formula	symmetry	system	functional	adsorption energy of O in the RPA [eV]	adsorption energy of OH in the RPA [eV]	adsorption energy of O less that of OH in the RPA [eV]
(100) monoclinic RhBi$_2$ surface	-	sites: 1	RPA, on RPBE's structures	1.33	0.55	0.78
PdBi3	P2/c	(100) surface, sites: 1	RPA, on RPBE's structures	1.49	0.72	0.77